Simulation summary

## Mg<sub>2</sub>CdZn<sub>3</sub>O<sub>6</sub> (magnesium cadmium zinc oxide) [Pm, no. 6], neutral Zn-site vacancy (site 3 of 3), pure-element reservoirs, 24-atom supercell
r2SCAN+D3(BJ)-ATM results
formation energy E<sub>f</sub>: 6.47 eV

## Ge<sub>7</sub>Si<sub>9</sub> [Cm, no. 8]
HSE06 results
theoretical largest spacing between adjacent energy levels near the Fermi level: 1.025 eV
theoretical energy of the lowest unoccupied state relative to the highest occupied state: 1.025 eV

## β-ThSi<sub>2</sub>, neutral Si-site vacancy, supercell size: 24 atoms
TM results
average DOS within approximately ±0.4 eV of the Fermi level: 0.578 states/eV per atom

## intermetallic Ti<sub>5</sub>CuAl<sub>4</sub> [P4/mmm, no. 123], neutral Al-site vacancy (site 1 of 2), pure-element reservoirs, 40-atom supercell
PET-OMat-S (machine-learned potential) results
formation energy E<sub>f</sub>: 2.67 eV

## InGa5Al2N8 [C222]
HSE06 results
theoretical largest spacing between adjacent energy levels near the Fermi level: 3.027 eV
theoretical energy of the lowest unoccupied state relative to the highest occupied state: 3.027 eV

## Mg<sub>2</sub>STe [R3m, no. 160], neutral Te-site vacancy, supercell size: 64 atoms
HISS+SOC results
theoretical largest spacing between adjacent energy levels near the Fermi level: 2.302 eV
theoretical energy of the lowest unoccupied state relative to the highest occupied state: 2.302 eV

## Al<sub>5</sub>N<sub>4</sub>P [Imm2, no. 44]
PET-OMat-S (machine-learned potential) results
B<sub>0</sub>: 156 GPa

## Fr<sub>3</sub>LuF<sub>6</sub> (francium lutetium fluoride) [I4/m, no. 87], neutral Fr-site vacancy (8-fold site), supercell size: 30 atoms
PBEsol results
total spin moment per cell: 1 μ_B
max. atomic spin moment m<sub>s</sub>: 0.125 μ_B